Simulation summary

Calculations on the Sr(Hf)-H(i) complex in monoclinic HfO2 (space group No. 14) (energetically preferred configuration in each charge state) with HSE (remark: the pair may not be bound; not checked against measurements) yield a change in formation energy at a hydrostatic volume change of -1.5% (charge -3, Fermi level at the valence band top) of 352 meV, a change in formation energy at a hydrostatic volume change of +1.5% (charge -3, Fermi level at the valence band top) of -304 meV, a change in formation energy at +2% biaxial strain in the (001) plane (charge -3, Fermi level at the valence band top) of -626 meV, a change in formation energy at -1% strain under uniaxial stress along [100] (charge -3, Fermi level at the valence band top) of 183 meV and a change in formation energy at +1% strain under uniaxial stress along [100] (charge -3, Fermi level at the valence band top) of -189 meV.
With HSE, we obtain for the Au(i) defect in alpha-Al2O3 (space group No. 167) (energetically preferred configuration in each charge state) (remark: a doubtful state; not checked against measurements) a change in formation energy at a hydrostatic volume change of -1.5% (charge -1, Fermi level at the valence band top) of 643 meV, a change in formation energy at a hydrostatic volume change of +1.5% (charge -1, Fermi level at the valence band top) of -632 meV, a change in formation energy at -2% biaxial strain in the (001) plane (charge -1, Fermi level at the valence band top) of 1155 meV, a change in formation energy at +2% biaxial strain in the (001) plane (charge -1, Fermi level at the valence band top) of -1467 meV, a change in formation energy at -1% strain under uniaxial stress along [100] in the most favourable orientation (charge -1, Fermi level at the valence band top) of 142 meV and a change in formation energy at +1% strain under uniaxial stress along [100] in the most favourable orientation (charge -1, Fermi level at the valence band top) of -341 meV.
Calculations on the As(Si)-v(Si) complex in 4H-SiC (space group No. 186) (energetically preferred configuration in each charge state) with HSE (remark: not checked against measurements) yield a change in formation energy at a hydrostatic volume change of -1.5% (charge -3, Fermi level at the valence band top) of 151 meV, a change in formation energy at a hydrostatic volume change of +1.5% (charge -3, Fermi level at the valence band top) of -161 meV, a change in formation energy at -2% biaxial strain in the (001) plane (charge -3, Fermi level at the valence band top) of 114 meV, a change in formation energy at +2% biaxial strain in the (001) plane (charge -3, Fermi level at the valence band top) of -778 meV, a change in formation energy at -1% strain under uniaxial stress along [100] in the most favourable orientation (charge -3, Fermi level at the valence band top) of -129 meV and a change in formation energy at +1% strain under uniaxial stress along [100] in the most favourable orientation (charge -3, Fermi level at the valence band top) of -207 meV.